Simulation summary

Calculations on SrInGaO4 (Imma) with r2SCAN meta-GGA yield a bulk modulus of 138 GPa.
Calculations on an ultrathin sheet of VSn3SSe7 (Cm) (1 layer thick) with HSE03 yield a net magnetization of 0.1 μB/atom.
With r2SCAN+rVV10, we obtain for Fe substituting for Cu in Ir4CuAl5 (P4/mmm) (1 in 4) (remark: doubtful) a substitutional energy of -0.2 eV.
Measurements on KHSeO3 (phase not stated) find a formation enthalpy of -773.49 kJ/mol (polycrystal, 298.15 K, solution calorimetry). Calculations on KHSeO3 (P-1) with r2SCAN+D4 yield an E_f of -1.3 eV/atom.